Crystal, Space group, Case, Theory, Result, experiment
Cs2IrF6, Fm-3m, +2% biaxial strain in the (111) plane, PBEsol, "density of states within about 0.2 eV of the Fermi level 0.909 states/eV per atom; spin polarisation near the Fermi level -99.54 %; largest spin moment on one atom 0.490 μB; energy relative to the unstrained cell 1.083 meV/atom; mean in-plane stress, positive in tension 0.436 GPa", -
FeB-type HfSi, Pnma, -, MACE-MPA-0 (machine-learned potential), bulk modulus 160 GPa, -
HfZr2SnTe8, P2/m, -, HSE06+D3(BJ), volume 29 Å³ per atom, -
Ca5PdAg4, P4/mmm, +0.5% uniaxial strain along [100], HSE06, "density of states within about 0.2 eV of the Fermi level 0.465 states/eV per atom; energy relative to the unstrained cell 0.102 meV/atom; uniaxial stress, positive in tension 0.243 GPa", -
PbZn7O8, P3m1, -, r2SCAN, hole mass (harmonic mean over directions) 2.615 m_e, -
Nb3CrAl2B2, P3m1, on the lattice of Nb3CrAl2C2, r2SCAN, bulk modulus 199 GPa, -
Fe2Si, P-3m1, +0.5% biaxial strain in the (0001) plane, HSE06, computed band gap 0.0 eV, -
AuCu3-type LaSn3, -, -, PBEsol, density 7.748 g/cm³; mean distance to the nearest neighbour 3.347 Å; lattice constant a 4.734 Å; mean distance from the La site to its 12 nearest neighbours 3.347 Å, a = 4.782 Å (ordered Cu3Au type)